DFT results

crystal & space group & case & experiment & functional & remark & result \\
\hline
rhombohedral MgLaPd$_2$ & R$\bar{3}$m, rhombohedral & - & - & HSE & - & density of electronic states g(E) within roughly 0.2 eV on either side of the Fermi level 0.351 states/eV per atom; mean carrier speed at the Fermi energy 6.477 10⁵ m/s \\
trigonal TaW$_2$S$_4$Se$_2$ & P3m1, trigonal & - & - & r2SCAN+D3(BJ) & - & density of electronic states g(E) within roughly 0.2 eV on either side of the Fermi level 0.273 states/eV per atom \\
trigonal CoNiCu & P3m1, trigonal & - & - & rMGGAC & doubtful: the run may have ended in a false, metastable or unconverged electronic or spin state & density of electronic states g(E) within roughly 0.2 eV on either side of the Fermi level 0.793 states/eV per atom; mean carrier speed at the Fermi energy 3.548 10⁵ m/s; spin polarization ratio near the Fermi energy -64.32 %; largest local spin magnetic moment μ$_{spin}$ 2.074 Bohr magnetons \\
Ta4Nb3 & P6/mmm & on the lattice of Ta4V3 & - & r2SCAN-L & - & density of electronic states g(E) within roughly 0.2 eV on either side of the Fermi level 0.818 states/eV per atom \\
L10 FeNi & - & at a pressure of 4 GPa & Fe0.5Ni0.5 (alloy, Fm-3m) at ambient pressure: ordered moment 2.6 μB (for Fe, neutron diffraction and magnetometry) & WC & - & density of electronic states g(E) within roughly 0.2 eV on either side of the Fermi level 0.641 states/eV per atom; mean carrier speed at the Fermi energy 4.457 10⁵ m/s; spin polarization ratio near the Fermi energy -18.02 %; largest local spin magnetic moment μ$_{spin}$ 2.472 Bohr magnetons \\
cubic Rb$_3$NiH$_6$ & Fm$\bar{3}$m, cubic & - & - & BLYP & - & density of electronic states g(E) within roughly 0.2 eV on either side of the Fermi level 0.326 states/eV per atom; VRH shear modulus G 7.56 GPa; Young's modulus (Voigt–Reuss–Hill average) 19.70 GPa; C11 28.02 GPa; C12 10.97 GPa; C44 6.98 GPa \\
orthorhombic Ni$_5$In$_3$ & Cmmm, orthorhombic & +1.6% (010) biaxial strain, out-of-plane dimension fixed & - & HSE & doubtful: the k-mesh, or the interpolation on it, may be too coarse & density of electronic states g(E) within roughly 0.2 eV on either side of the Fermi level 0.417 states/eV per atom \\
rhombohedral CoSc$_2$O & R$\bar{3}$m, rhombohedral & ε = -3% along [0001], all other strain components zero & - & SOGGA & - & density of electronic states g(E) within roughly 0.2 eV on either side of the Fermi level 0.633 states/eV per atom; mean carrier speed at the Fermi energy 3.434 10⁵ m/s; strain energy 10.04 meV per atom; uniaxial normal stress (compression negative) -8.324 GPa \\